* ordered In₀.₅Ga₀.₂₅Al₀.₂₅N (No. 156), -0.5% (0001) biaxial strain: GW (G₀W₀@PBEsol) calculated smallest valence-to-conduction band gap at the same k-point 1.104 eV
* Au₉InSn₂ (No. 3), +1.2% (001) biaxial strain: PBEsol (remark: doubtful) energy difference ΔE with respect to the unstrained lattice 1.890 meV/atom
* PdPt₃Te₄ (No. 8), (010) in-plane biaxial strain of +2%, no out-of-plane cell relaxation: LDA density of electronic states g(E) within roughly 0.2 eV on either side of the Fermi level 0.517 states/eV per atom, energy difference ΔE with respect to the unstrained lattice 8.446 meV/atom, mean in-plane stress (negative in compression) 2.850 GPa
* ilmenite-type MnSnO₃ (No. 148), +1.5% [11̄00] uniaxial strain: PBEsol average transverse strain -0.550 %